Simulation summary

Formula	Space group	Case	Method	Remark	Result
NH-precovered Ru(0001) (5.7 NH per nm²) with adsorbed Ru(PF$_3$)$_5$	-	1.59 nm² cell	r2SCAN+rVV10//rev-vdW-DF2	the same calculation in rev-vdW-DF2 missed its lab check on clean surfaces	E$_{ad}$ (negative = bound) -0.81 eV; coverage-induced change in adsorption energy from the clean surface (positive if weaker) -0.02 eV
bulk solid phase of La$_2$O$_3$	P-3m1	etch reaction 1/2 La2O3(s) + 3 HCl(g) + CO(g) → LaCl3(CO)(g) + 1.5 H2O(g)	RPBE//r2SCAN+rVV10	only r2SCAN+rVV10 has a lab check's verdict	energy of the overall reaction per atom removed -0.89 eV
surface step AlH$_3$(N(CH$_3$)$_3$)* → H* + AlH$_2$(N(CH$_3$)$_3$)* on Al-precovered Mo(110) (14.3 Al per nm²)	-	1.12 nm² cell	RPBE//rev-vdW-DF2	-	activation energy (E$_a$) relative to the adsorbed reactant state 0.28 eV; energy of the activated complex relative to the reactant in the gas phase -0.55 eV; ΔE$_a$,app (covered − clean), with gas-phase reference states 1.96 eV
β-Ga2O3	C2/m	Ca on Ga's site next to N on O's site, charge +3, spin 1/2, on the O site with 3 Ga at a mean 1.91 Å and the Ga site with 6 O at a mean 2.00 Å, about C1 symmetry	r2SCAN on HSE06 geometries	-	total spin population on the Ca atoms 0.00 electrons; total spin population on the Ga atoms 0.04 electrons; total spin population on the N atoms 0.62 electrons; total spin population on the O atoms 0.34 electrons
α-cristobalite SiO$_2$(101) with 4.9 Q³ silanols/nm²	-	C atom (in C13H17O4Zr; bonded to H, 2 C and Zr; C-C 1.41 to 1.42 Å, C-Zr 2.52 Å; one of 4 alike) of the adsorbed product of the step O-Zr(MeCp)2(OMe)* + O3 → O-Zr(MeCp)(OMe)(MeCpO3)* (earlier: Zr(MeCp)2Me(OMe) binds at O-H and loses Me as CH4), coverage 0.61 per nm²	PBEsol ΔSCF on r2SCAN+rVV10 geometries	not checked against measurements; the product may have lower forms	core-level C 1s binding-energy shift (relative to C bonded to H, 2 C and Zr in gaseous Zr(MeCp)2Me(OMe), a mean over 4 such atoms) 0.80 eV
Sc/P co-doped orthorhombic Pbcn HfO$_2$ with 6.25% Sc and 6.25% P on the cation sites	-	stress-free, one quasi-random Hf28Sc2P2O64 cell	HSE06 on r2SCAN+rVV10 geometries	not checked against measurements	HOMO energy relative to the polar Pca2_1 phase, anion-aligned -0.30 eV; E$_{CBM}$ − E$_{CBM}$(polar Pca21 phase), aligned at the anions -0.44 eV
oxygen-vacancy–nitrogen complex near the interface of an amorphous Al$_2$O$_3$ film on amorphous InGaZnO$_4$	-	2.5 Å into the amorphous InGaZnO4 from interface 2	HISS	one site in one model; a nearby site is lower; a lower state of another sort isn't counted; a lower structure may be missing; the defect moves or rebonds away from this site; an unsure charge correction; not checked against measurements	reaction energy for defect passivation using N$_2$ molecules as source or sink of atoms, Fermi level at the middle of the amorphous InGaZnO$_4$ band gap (exothermic negative) -1.11 eV; E$_{reaction}$ (passivation by NH$_3$, −3/2 H$_2$) at E$_F$ = E$_{midgap}$ of a-InGaZnO$_4$, negative for exothermic 0.12 eV
freestanding (101)-oriented HfO$_2$ thin film 8 cation layers thick, cut from the ferroelectric orthorhombic Pca2_1 phase	-	polar axis c, with 5 H2O taken up on each face per 36 Å² cell	r2SCAN+rVV10	the same calculation in HSE06 missed its lab check; some molecules are loosely bound and turn easily; sensitive to the arrangement of H; the k-mesh can miss a band edge	E$_{vac}$ − E$_{VBM}$(bulk) at the positive polar surface 4.49 eV
lanthanum-doped tetragonal Hf$_{0.75}$Zr$_{0.25}$O$_2$ (space group P42/nmc) with La on 6.25% of its cation sites and compensating vacancies on 1.56% of its O sites	-	stress-free, one quasi-random Hf23Zr7La2O63 cell	DFT (r2SCAN)	the same calculation in r2SCAN+rVV10 missed its lab check; the tetragonal cell is distorted, and is tetragonal only on average	energy relative to the polar orthorhombic Pca2_1 phase 30.2 meV per formula unit
second intermediate in the cleavage of the Zr–O bond of the ZrO$_2$ cluster model Zr(OH)$_3$-OZr(OH)$_3$ by HF$_2$⁻ in aqueous solution	-	2 further explicit waters, etchant at 1 mol/L, a path on which the metal first binds the new group; at this point: with the bond whole and a new group other than water on the metal	ωB97M-V/SMD//B3LYP-D4	-	Wiberg bond index of the Zr–O bond to the leaving group 0.97; IAO partial charge of the central Zr 1.74 e; partial charge on the leaving oxygen from intrinsic atomic orbital analysis -0.85 e
a Ga dangling bond (backed by three N) near the interface of HfO2 on GaN(0001)	-	0.7 Å into the GaN from interface 1, the Ga face, (0001), of GaN against HfO2, total charge 0, reaction: Ga-H + HF → Ga-F + H2	r2SCAN + transition-state theory with a kT/h prefactor	one path at one site in one model; not checked against measurements	log10(k$_f$/s⁻¹) with zero-point energy correction at 125 °C 4.2; log10(k$_f$/s⁻¹) with zero-point energy correction at 400 °C 8.0; log10(k$_{reverse}$ [s⁻¹]) at 125 °C, incl. ZPE -2.4; log10(k$_{reverse}$ [s⁻¹]) at 400 °C, incl. ZPE 4.1
interstitial Ru inside the layer in free-standing monolayer 2H-WS2	-	-	hybrid DFT (HSE06)	the same atoms are lower as another defect; such sites, shapes and spins missed their lab check	overall spin moment when the charge is -1 1 μB; nearest-neighbour Ru–W distance in charge state -1 2.22 Å; Ru Bader charge, charge state -1 0.11 e
corundum (Al$_2$O$_3$)	-	carbon substitutional on aluminum (C$_\text{Al}$), net spin 1 μB at charge 0 and 0 μB at charge -1	hybrid DFT (HSE06)	it has rearranged away from the named sites; such barriers missed their lab check, and real ones can be far lower	classical thermal barrier for electron capture from the 1D configuration-coordinate model, starting charge state 0 0.03 eV; Marcus-theory energy barrier to electron capture, initial charge 0 0.02 eV; classical hole capture barrier at charge -1 from the configuration coordinate diagram 0.92 eV; ΔE$_b$ for h⁺ capture (Marcus), initial charge state -1 0.51 eV
clean GaSb(110)	-	etch step SF4(g) → F (on 1 Ga) + SF3 (on 1 Sb) (SF4 breaking its S-F bond), 1.58 nm² cell	r2SCAN+rVV10	charges from the smooth valence density	sum of the Bader charges of the atoms from the gas phase (products adsorbed) -0.50 e
Cl adsorbed on clean Au(100), coverage 5.9 nm⁻²	-	1.34 nm² cell	r2SCAN+rVV10	from a provisional projection	average ICOHP of the Cl-Au bonds for added Cl coordinated to 2 Au -1.65 eV; ⟨ICOBI⟩(Cl–Au), added Cl, CN_Au = 2 0.27
hexagonal WC	P$\bar{6}$m2, #187	WC-type structure, in shear on (10-11) along [-12-10], other stresses relaxed	DFT (r2SCAN)	-	strain along the plane normal under 19.7% shear 2.4 %; strain along the plane normal under 21% shear 2.7 %; strain along the plane normal under 22.8% shear 3.3 %; strain along the plane normal under 24.5% shear 3.9 %